- HfO2/SiO2 on Si(110), O atom (bonded to 1 Si at 1.59 Å and 1 Hf at 1.97 Å with an angle of 129°; 3.0 Å from the defect's centre; 0.3 Å into the amorphous SiO2 from the SiO2/HfO2 interface nearest the channel's upper face) at an O vacancy (charge 0; 0.9 Å into the amorphous HfO2 from the SiO2/HfO2 interface nearest the channel's upper face) in a stack: PBEsol ΔSCF on HSE06 geometries (remark: atoms' shifts narrowly missed their lab check; one small model of the interface) O 1s core-level shift relative to the same atom in the defect-free structure -0.01 eV, initial-state part of the defect-induced O 1s BE shift (same atom, with vs. without the defect) 0.08 eV, ΔEB^final(O 1s), screening term only, vs. the same atom without the defect -0.09 eV
- magnesium oxide, B_O defect: r2SCAN with HSE06 band edges (remark: an unsure finite-size correction; such peaks were too low in GaN) Eem (radiative e⁻ capture, initial charge +4) 2.92 eV
- zinc-blende ZnS(110) slab bearing two intact H2S, one SH and one H for every three surface Zn atoms, band of the symmetric Hf-Cl stretch of Cl bonded to Hf (mixed with the Zn-S stretch of SH bonded to Hf and Zn; one mode per cell) at the reacting site after the step S-H* + HfCl4 → S-HfCl3* + HCl, computational cell 1.2 nm² in area: PBEsol (remark: not checked against measurements; the product may have lower forms) out-of-plane IR intensity per cell 5.1 km/mol
- gaseous MgCp2(NH3), name: amminebis(cyclopentadienyl)magnesium: binary-encounter-Bethe (BEB) theory on G0W0 levels//ωB97X-D3(BJ) (remark: not checked against measurements) incident electron energy at maximum ionization cross section 68 eV
- alpha-aluminum oxide, Y_Al-Cl_O pair, charge +2, spin 1/2, about C1 symmetry, nucleus: Al with 6 O at 1.84 to 1.98 Å, 1.87 Å from the atom with the most spin: r2SCAN on HSE06 geometries (remark: the isotropic part lacks core polarization) isotropic ²⁷Al HFCC -15.5 MHz, b(²⁷Al) = (A∥ − A_iso)/2 0.66 MHz
- 4H-SiC (P63mc), S on C's site next to a vacancy of C, on the hexagonal site of C and the quasi-cubic site of C, net spin 0 μB at charge +2 and 1 μB at charge +1: DD-r2SCAN transition level ε(+2/+1) measured from the VBM 1.58 eV, transition level ε(+2/+1) measured down from the CBM 1.92 eV
- cubic Y2O3 (Ia-3), Ge on Y's site next to N on O's site, charge +3, spin 1/2, on the Y site with 6 O at a mean 2.28 Å, about C1 symmetry, nucleus: Y with 5 O at 2.16 to 2.28 Å, 3.27 Å from the atom with the most spin: DD-PBE0 on HSE06 geometries net spin within the atom's Voronoi cell 0.003 electrons
- aqueous equilibrium [Ba(C6H5O7)(H2O)5]⁻ + 2 H2O ⇌ [Ba(C6H5O7)(OH)(H2O)6]²⁻ + H⁺, ligand, in any protonation state: citrate: PBE0-D3(BJ)/SMD//B3LYP-D4 with no outer waters and a literature proton hydration energy (remark: the same calculation in ωB97M-V/SMD missed its lab check; the method's mean absolute error on like measurements is 4.1 log units) acidity constant pK_a at 25 °C 21.3
- amorphous In-Ga-O with In:Ga = 1:5, In atom (with a share of the trapped electrons; neighbours O at 2.13, 2.20, 2.29 and 2.32 Å; nearest metal Ga at 2.86 Å; 1.69 Å from the defect) at an O vacancy (charge 0; the missing O was bonded to 1 In and 2 Ga; nearest metals Ga at 1.4 Å, In at 1.7 Å, Ga at 2.6 Å, Ga at 3.5 Å and Ga at 3.5 Å): HSE06 ΔSCF on r2SCAN geometries (remark: not checked against measurements; a learned potential made the glass; includes a lasting rearrangement of the glass) In 3d XPS binding energy shift vs. the mean over In atoms in the defect-free film -0.73 eV
- pentatitanium trisilicide (#193), N bound to the Ti vacancy, lowest in energy of the symmetry-distinct Ti sites, N–Ti coordination number 5: RPBE on rescaled r2SCAN geometries (remark: not checked against measurements; includes the vacancy's move to another kind of site; a site further from the vacancy may bind it more) interstitial N–vacancy binding energy without zero-point correction (positive = attractive) -1.00 eV, trapping energy of interstitial nitrogen at the vacancy (positive if trapping is favourable, including r2SCAN zero-point energy) -1.00 eV
- the reaction Co(Me-amd)2* → Co(Me-amd)* + Me-amd* on Co/Si-terminated CoSi2(110), Me-amd: N,N'-dimethylacetamidinate: r2SCAN+rVV10//rev-vdW-DF2 (remark: this method puts whole depositions too far uphill; may be bound too weakly, as this method favours another spin) reaction energy for separately adsorbed reactants and products -2.49 eV
- bare AlN(10-10), surface Al atom (bonded to 3 N, and to As of the adsorbate; level with the adsorbate-free surface's top heavy atom; one of 2 alike) beside reacted AsH3 (split into AsH2 (on Al) and H (on N)), coverage 1.08 per nm²: r2SCAN ΔSCF on r2SCAN+rVV10 geometries (remark: its lab check passed, but had no case like this; its calibration, in a metal, may not carry over; other products may be lower) BE(Al 2p3/2) relative to E_vac of the surface prior to adsorption (single-line experimental calibration) 77.75 eV
- Al7BN8 (#8), Au_B defect, ordered alloy, elemental reference states for all atomic chemical potentials: r2SCAN with HSE06 band edges (remark: not converged with the cell's size; not checked against measurements) midgap formation energy 4.33 eV, q minimizing the formation energy E_f(q) at EF = Eg/2 above the VBM -2 e
- O vacancy whose neighbors include 2 N in place of 2 O, near the interface of a-Al2O3 on a-InGaZnO4, a-InGaZnO4 side of interface 1, d = 0.2 Å: HSE06 (remark: one site in one model; involves a charge at which two N have bonded as N2 or its anion; the defect moves or rebonds away from this site; its depth differs with its charge) integrated spin density in charge state +5 1 Bohr magnetons, largest local magnetic moment by Hirshfeld analysis, on N, charge state +5 0.40 Bohr magnetons
- O migration toward the Al/Ru-terminated (110) face of RuAl from just beneath it, O coverage 10.5 atoms/nm² (8 per cell), most weakly bound atom moving from its most stable subsurface site (depth ≤ 2.15 Å) to its most stable surface site, the rest staying adsorbed: r2SCAN+rVV10 on rescaled rev-vdW-DF2 geometries (remark: not checked against measurements; the slab may have a lower magnetic state; the saddle leads to a state with another adatom moved) Ea (overall, without ZPE) 0.58 eV
- amorphous In-Ga-O with In:Ga = 2:1, O atom (bonded to 3 In and 1 Ga; 3.67 Å from the defect) at an O vacancy (charge 0; the missing O was bonded to 1 In and 2 Ga; nearest metals In at 1.8 Å, Ga at 1.8 Å, Ga at 2.7 Å, Ga at 3.0 Å and In at 3.6 Å): r²SCAN (remark: such values missed their lab check; a learned potential made the glass; the structure isn't a minimum in HSE06; it may ionize in a larger cell) nuclear quadrupole coupling constant C_Q of ¹⁷O -2.50 MHz, electric field gradient asymmetry parameter 0.61
- the second transition state in the aqueous cleavage of the Si-N bond of Si(OH)3-NHSi(OH)3 (a cluster model of silicon nitride) by HO2⁻ (keeping its O-O bond), 3 further explicit waters, etchant at 1 mol/L, associative path; at this point: H transfer: B3LYP-D4/C-PCM length of the Si–N bond to the leaving group 1.918 Å, imaginary frequency magnitude 951 cm^-1
- chlorine-passivated Si(111) surface with one Cl per outermost Si atom, Ru atom (in O2Ru; bonded to 2 O, and to Cl of the surface) of reacted RuO4 (split into ClO2Ru (with Cl from the slab, on Si) and 2 × O (on Si)), areal coverage of 0.87 per square nanometer: r2SCAN ΔSCF on r2SCAN+rVV10 geometries (remark: its lab check passed, but had no case like this; its calibration, in a metal, may not carry over; other products may be lower; less sure, as electrons probably drifted into a level that the hole pulls down; functionals disagree widely; less sure for a transition metal in a compound) BE(Ru 3d5/2) relative to E_vac of the surface prior to adsorption (single-line experimental calibration) 287.74 eV
- the reaction SiH3Cl* → SiH3* + Cl* on Co/Si-terminated CoSi(100) precovered with 3.4 CH2CHCH2 per nm², 1.17 nm² cell: rev-vdW-DF2 (remark: this method missed its lab check on clean surfaces' barriers; the layer rearranges into a higher form than its reference, and a lower one may exist; it may split as it lands) activation energy (Ea) relative to the adsorbed reactant state 0.70 eV
- the aqueous cleavage of the Si-H bond of SiH2(SiH3)-H (a cluster model of silicon) by F⁻ with NH4⁺, 3 further explicit waters, etchant at 1 mol/L, its parts already together, associative path: DLPNO-CCSD(T)/CBS//B3LYP-D4 plus ωB97M-V/SMD solvation (remark: this method missed its lab check; the change with temperature is unreliable) log10(k_Eyring/s⁻¹) per bond at 80 °C with 1 mol/L pre-associated etchant -2.9
- SnF4(001) slab, reaction SnH4* → Sn vacancy + SnH4(g) at a top Sn atom (originally bonded to 6 F), periodic surface cell, 1.65 nm² in area: r2SCAN+rVV10 (remark: not checked against measurements; a state may be metastable) ΔE_des of the etch product 2.82 eV
- gallium nitride, V_N-Mn_Ga pair, q = +3, S = 2, approx. Cs point group: PBEsol on HSE06 geometries total spin population on the Ga atoms 0.15 electrons, total spin population on the Mn atoms 3.59 electrons, total spin population on the N atoms 0.26 electrons
- GeO2/Ge(001) interface with a nearby oxygen vacancy, depth 2.7 Å in a-GeO2 from interface 1, site with 2 Ge bonds, Fermi level at the Ge valence-band maximum, referenced to O2 molecules: HISS (remark: one site in one model; not checked against measurements) ΔEf, charge state 0 3.79 eV
- NH2NH adsorbed on a (211) iridium surface already carrying 1.6 ethylcyclopentadienyl ligands per square nanometer, slab area 1.82 × 10⁻¹⁴ cm² per cell: rev-vdW-DF2 (remark: this method missed its lab check on clean surfaces; the clean surface's cell may differ in width) coverage-induced change in adsorption energy from the clean surface (positive if weaker) 0.26 eV
- amorphous Al2O3 on amorphous SiO2, Al atom (bonded to 4 O at 1.76 to 1.81 Å; 2.6 Å from the defect's centre; 3.3 Å into the amorphous Al2O3 from the interface) at an O vacancy (charge +2; 5.2 Å into the amorphous Al2O3 from the interface) in a stack: PBEsol ΔSCF on HSE06 geometries (remark: atoms' shifts narrowly missed their lab check; one small model of the interface; includes a wider rearrangement of the stack; the frozen core made Al's shifts 12% off in test molecules) Al 2p core-level shift relative to the same atom in the defect-free structure 0.48 eV, initial-state part of the defect-induced Al 2p BE shift (same atom, with vs. without the defect) 0.40 eV, ΔEB^final(Al 2p), screening term only, vs. the same atom without the defect 0.08 eV
- CHNH2* → CHNH* + H* on D0₂₃-ZrAl3(110), Al-terminated: harmonic transition-state theory on optB88-vdW//rev-vdW-DF2 (remark: the same calculation in rev-vdW-DF2 missed its lab check on barriers) log10 of the forward rate coefficient in s⁻¹ at 200 °C 3.9, log10 of the forward rate coefficient in s⁻¹ at 300 °C 5.5, log10 of the forward rate coefficient in s⁻¹ at 400 °C 6.6, log10 of the reverse rate constant in s⁻¹ at 300 °C, per site at unit coverages -0.7
- monoclinic hafnia (#14), N_i-Nb_Hf pair, net charge +2 e: r²SCAN (remark: such values missed their lab check, which had only other elements) Hf 4f EB(defective) − EB(pristine) in the initial-state picture for an atom 3.1 Å from the defect centre 0.60 eV, Hf 4f EB(defective) − EB(pristine) in the initial-state picture for an atom 3.3 Å from the defect centre 0.62 eV, Hf 4f EB(defective) − EB(pristine) in the initial-state picture for an atom 3.5 Å from the defect centre 0.60 eV, Hf 4f EB(defective) − EB(pristine) in the initial-state picture for an atom 3.6 Å from the defect centre 0.40 eV
- titanium interstitial in amorphous HfSiO4, 0 charge state, average over supercells: PBEsol on r2SCAN geometries (remark: not checked against measurements; a learned potential made the glass; charge or spin leaves the guest in some cells) migration barrier over 10 Å from the lowest-energy site 2.06 eV
- amorphous In-Ga-Zn-O (In:Ga:Zn = 3:1:1), O atom (of a hydroxyl; neighbours In at 2.13 Å (which has 5 O), In at 2.16 Å (5 O); H at 0.983 Å; 0.98 Å from the defect) at interstitial H (charge -1; as a hydroxyl; nearest metals In at 2.4 Å, In at 2.7 Å, In at 2.7 Å, In at 3.0 Å and Ga at 3.2 Å): HSE06 ΔSCF on r2SCAN geometries (remark: a learned potential made the glass; the structure isn't a minimum in HSE06; it may ionize in a larger cell; metals trap two of the electrons, and in HSE06 such forms are almost never as stable as charge +1; without the cell's charged background, about 0.2 eV higher per unit of positive charge) O 1s XPS binding energy shift vs. the mean over O atoms in the defect-free film 1.25 eV
- V_Ga near the HfO2/(0001)-oriented GaN interface, d = 3.5 Å from interface 1 into GaN, (0001) Ga-face of GaN abutting HfO2, NN: 4 N: HSE06 (remark: one site in one model; a metastable level; this method missed its lab check) (-1/-2) charge transition level above the VBM of GaN 1.52 eV, thermodynamic transition level (-1/-2), energy below the conduction band edge of GaN 1.69 eV, thermodynamic charge-state transition energy (-1/-2) measured from the valence band top of amorphous HfO2 2.61 eV, (-1/-2) charge transition level below the CBM of amorphous HfO2 2.94 eV
- Al3As4In (#215), B_i defect, alloy with an ordered atomic arrangement: r2SCAN with HSE06 band edges (remark: a lower state may be missing; a charge may not be stable; such peaks were too low in GaN) luminescence band maximum for radiative capture of a hole by the defect with charge 0 1.28 eV
- gaseous As(SMe)3⁺, doublet, cation of: tris(methanethiolato)arsine: ωB97X-D3(BJ) center-to-ligand As-S separation 2.157 Å, S–As–S interatomic angle 107 degrees